DFT results

When Sn2CdBr6 (R-3m, #166) is calculated with r2SCAN+rVV10, the static εr is 22.6.
We ran the Bethe-Salpeter equation (on r2SCAN's bands) on RbSb2(PO4)(SO4)2 (P-1) and found that its total oscillator strength of the first bright excitonic transition is 2.26 per nm³, its E(S1) − E(T1) is 743.7 meV, its polarization-maximized oscillator strength of the lowest bright excitonic transition is 6.8 per nm³, its BSE binding energy of the lowest singlet exciton is 1.044 eV, its energy separation from S1 to the first bright excitonic state is 15 meV and its splitting between the lowest singlet and the first non-dark singlet is 15 meV.
We ran r2SCAN meta-GGA on AuKTe (Pmma, #51) (temperature: 600, doping: 20) and found that its conductivity effective mass at an electron concentration of 10²⁰ cm⁻³ and 600 K is 0.42 m_e, its Fermi surface complexity factor at 600 K for an electron concentration of 10²⁰ cm⁻³ is 1.6, its doping-optimised n-type power factor along the most favourable axis at 600 K for a 10 fs scattering time is 26.4 μW/(cm K²), its conductivity effective mass at a hole concentration of 10²⁰ cm⁻³ and 600 K is 0.48 m_e, its complexity factor Nv*K* at a hole doping level of 10²⁰ cm⁻³ and T = 600 K is 4.9 and its (S²σ)_max for hole doping along the highest-PF axis (CRTA, τ = 10 fs, T = 600 K) is 82.7 μW/(cm K²).
We ran r2SCAN meta-GGA on AgTe2 (C2) and found that its magnetic moment is 0.00 μB per atom.
We ran TASK on ordered Ba0.5Sr0.5SbO3 (R3, #146) and found that its excess of the minimum direct energy gap over Eg (DFT, TASK functional) is 0.85 eV.
We ran r2SCAN+rVV10 on VMnTe2 (P-3m1, #164) and found that its cell volume per atom is 23.3 Å³/atom.
When BiCaK (P4/nmm, #129) is calculated with HSE06 hybrid DFT, the calculated smallest valence-to-conduction band separation at the same k-point is 1.64 eV.
When Pd6SiAs2 (P-62m) is calculated with r2SCAN meta-GGA, the E_form is -0.51 eV atom⁻¹.